Compound	Symmetry	System	Method	Remark	Result	measured
Mo3Ta5N8	Amm2	-	r²SCAN+SOC	-	DOS within ~0.4 eV of EF 0.395 states/eV per atom	-
Al3CoW2	R-3m	+3% biaxial (0001) strain at constant perpendicular cell length	PBEsol	-	calculated Eg 0.0 eV	-
Zn2Cu9Fe	P4/mmm	-	PET-OMat-S (machine-learned potential)	without LO-TO splitting	highest-frequency Γ mode without LO–TO splitting 247 1/cm	-
Co5Cr	Amm2	-	MACE-MPA-0 (machine-learned potential)	-	lowest q = 0 optical phonon frequency ν_opt (minus sign if imaginary) 118.8 1/cm	-
Pt7Fe2	P-31m	[0001] axis strained uniaxially by +0.5%	MEAM (force field)	-	volume per atom 14 Å³/atom	-
PtMn3	P-4m2	under biaxial strain of +4.5% in the (100) plane	LDA	-	DOS within ~0.4 eV of EF 1.151 states/eV per atom; maximum spin magnetic moment on a single atom 2.539 μ_B	unstrained PtMn3 (Cu3Au type, Pm-3m): ordered moment 3 μB (for Mn, 77 K, atomically ordered)
stannite-type SnCdCu2Te4	-	-	PBEsol	doubtful: it relaxed to a cell whose proportions differ from the given one's by over 8%	calculated Eg 0.0 eV	-
InLaCa2Si	I4mm	under biaxial strain of -1% in the (001) plane	r2SCAN	-	strain perpendicular to the (001) plane 0.551 %	-
Al3PdRh2Hf3	P-62m	-	r2SCAN	-	DOS within ~0.2 eV of EF 0.431 states/eV per atom	-
FeTiSe2F2	Pm	-	rev-vdW-DF2	-	total magnetic moment per atom 0.7 Bohr magnetons per atom	-
LiSc2Mg2	I4/mmm	-	SevenNet-0 (machine-learned potential)	doubtful: it relaxed to a cell whose proportions differ from the given one's by over 8%	volume per atom 22 Å³/atom	-
Al2Pd5U	I4/mmm	under biaxial strain of +2.25% in the (110) plane	PBEsol	-	a-axis lattice constant 4.127 Å; lattice parameter c 15.01 Å; density 10.71 g cm⁻³; mean nearest-neighbour (NN) spacing 2.654 Å; shortest Pd–neighbor distance in the first coordination shell 2.588 Å; d_max from Pd to its first coordination shell 3.228 Å	-
Rh6NiCu	C2/m	-	r2SCAN	-	DOS within ~0.2 eV of EF 1.042 states/eV per atom; DOS spin polarization near EF -18.78 %; maximum spin magnetic moment on a single atom 0.928 μ_B	-
ZnSn5Se3Te3	P3m1	-	PET-MAD-S 1.6 (machine-learned potential)	-	elastic modulus C11 35.98 GPa; elastic modulus C12 55.44 GPa; elastic modulus C13 6.17 GPa; elastic modulus C33 63.32 GPa; elastic modulus C44 8.61 GPa	-
Cu2YO4	I41/a	-	SevenNet-0 (machine-learned potential)	-	bulk modulus B0 151 GPa	-
UMgBa2O6	Fm-3m	+3% biaxial (111) strain at constant perpendicular cell length	r2SCAN	-	total (electronic + ionic) dielectric constant 26	-
K2GeI6	I4/m	-	MS-B86bl	-	calculated minimum direct band gap 0.562 eV	-
Ni4CoSi10	C2/m	-	r2SCAN	-	shortest Ni–neighbor distance in the first coordination shell 2.309 Å; d_max from Ni to its first coordination shell 2.348 Å	-
CoFe5Mn2	P3m1	-	MEAM (force field)	-	lowest q = 0 optical phonon frequency ν_opt (minus sign if imaginary) 41.26 1/cm	-
WMo3Se3Te5	P3m1	+3% biaxial strain in the (0001) plane	LDA	-	calculated Eg 0.0 eV	-
AlCd2O4	I4/mmm	-	PBEsol	-	E_f -1.5 eV/atom	-
CuTa2CS2	P3m1	-	HSE06	-	volume per atom 15 Å³/atom	-
Ni3Pd2Fe3Mn2	P4/mmm	in the Mn2Fe3Co2Ni3 lattice	PBEsol	-	total magnetic moment per atom 1.1 Bohr magnetons per atom	-
wurtzite-stannite HgCu2GeS4	-	-	HSE06	-	calculated minimum direct band gap 1.297 eV	band gap 1.6 eV (high-temperature orthorhombic)